Simulation summary

With HSE, we obtain for La2InO2 [No. 139] a volume of 24.7 Å³ per atom.
With HSE06@PBE, we obtain for an atomically thin sheet of Sb2S3 (uniaxial ε = -1.6% along the shortest lattice translation) a calculated band gap of 2.13 eV.
With HSE, we obtain for Pt3Ni3Cd2 [No. 47] (ferromagnetically ordered) a density of states within about 0.2 eV of the Fermi level of 0.255 states/eV per atom, a spin polarisation near the Fermi level of -18.85 % and a largest spin moment on one atom of 0.936 μB.
With CHGNet 0.3.0 (machine-learned potential), we obtain for Fe2Ni3Ge [P-3m1] (at 1.5 GPa) a volume of 11.5 Å³ per atom.
With N12, we obtain for ScZrP2 [R-3m] an energy of formation of -1.48 eV per atom.
Calculations on SiGeS4 [No. 82] (biaxial ε∥ = -3%, (100) plane) with SevenNet-l3i5 (machine-learned potential) yield a volume of 23.3 Å³ per atom.
With HSE, we obtain for FeGe2 [No. 12] a net moment of 0.41 μB per atom.
Calculations on Sn5Pb2Si3 [No. 44] with GGA-PBEsol yield a density of states within about 0.2 eV of the Fermi level of 0.170 states/eV per atom.
Calculations on LiBi3O8 [No. 12] with mBEEF yield an energy of formation of -0.90 eV per atom.
Calculations on Mn3Pb3Se5Te [P3m1] with r²SCAN yield an energy of formation of -0.70 eV per atom.
With GGA-PBEsol, we obtain for MnCo2Pt5 [No. 65] a volume of 13.8 Å³ per atom.
Calculations on CoCuSn3 [No. 186] with vdW-DF-C09 yield an energy of formation of 0.01 eV per atom.
Calculations on LuSbO3 [R3m] with r²SCAN yield a mean electronic relative permittivity of 3.837, a long-wavelength refractive index (mean over directions) of 1.959 and a birefringence (extraordinary less ordinary index) of -0.068.
Calculations on Cd3Hg2SeTe4 [R3m] with HSE yield a lattice constant a of 4.587 Å, a lattice constant c of 56.09 Å, a density of 6.471 g/cm³ and a mean distance to the nearest neighbour of 2.789 Å.
With AM05, we obtain for Ta6WPd [No. 139] a density of states within about 0.2 eV of the Fermi level of 0.583 states/eV per atom.
Calculations on NbAuMg [P63/mmc] with AM05 yield a volume of 17.2 Å³ per atom.
With LDA, we obtain for Cu2C3S3 [No. 2] (under 12 GPa) a density of states within about 0.4 eV of the Fermi level of 0.282 states/eV per atom.
Calculations on BaCa3Ge4O12 [No. 6] with GGA-PBEsol (remark: doubtful) yield a hole mass (harmonic mean over directions) of 2.077 m_e.
Calculations on O [No. 92] with LDA yield a largest spin moment on one atom of 1.000 μB and an energy relative to the C2/m structure of 6.08 meV/atom.
With r²SCAN, we obtain for Zr4Pt7Ge6 [No. 229] (under 2.5 GPa) a calculated band gap of 0.00 eV.
Calculations on K2BaIrO4 [No. 119] (biaxial ε∥ = +2%, (001) plane) with r²SCAN yield a volume of 18.1 Å³ per atom.
With MS2, we obtain for HfMnRhGe [No. 216] a mean electron mass of 2.03 electron masses.
With MS-B86bl, we obtain for Ga3B4N4P3 [No. 160] a density of states within about 0.4 eV of the Fermi level of 0.095 states/eV per atom.
Calculations on Mg2Cd5Se7 [No. 160] with vdW-DF-cx yield a calculated band gap of 1.03 eV.
With PET-OMat-S+D3(BJ) (machine-learned potential), we obtain for Hf3PtS2Se6 [No. 10] (uniaxial strain ε = -0.5% along [010]) an energy relative to the unstrained cell of 0.229 meV/atom and a uniaxial stress, positive in tension of -0.623 GPa.
Calculations on CsHg4Bi3 [P4/mmm] with LAK (remark: doubtful) yield a density of states within about 0.2 eV of the Fermi level of 0.451 states/eV per atom.
With GGA-PBEsol, we obtain for La3Pd2Ge4 [No. 12] (uniaxial strain ε = +0.5% along [010]) a volume of 22.5 Å³ per atom.
Calculations on RhAl3 [No. 194] with HLE17 yield a reflectance at 589 nm of 47.49 %, a refractive index at 589 nm of 3.688, an extinction coefficient at 589 nm of 2.473, a refractive index at 193 nm of 1.351 and an extinction coefficient at 193 nm of 2.728.
Calculations on V2Mn3Al [No. 65] with rVV10 (remark: doubtful) yield a net moment of 0.34 μB per atom.
With r²SCAN, we obtain for TaRh3 [P63/mmc] (on the lattice of TaCo3) a density of states within about 0.2 eV of the Fermi level of 0.448 states/eV per atom, a shear modulus (Hill average) of 290.0 GPa, a Young's modulus (Hill average) of 764.5 GPa, an elastic constant C11 of 1106 GPa, an elastic constant C12 of 520.1 GPa and an elastic constant C13 of 457.2 GPa.
Calculations on BaSbAsO6 [No. 162] with MACE-MPA-0 (machine-learned potential) yield an energy of formation of -1.97 eV per atom.
Calculations on Cr3In [No. 223] with RPA@r²SCAN yield an energy of formation of 0.32 eV per atom.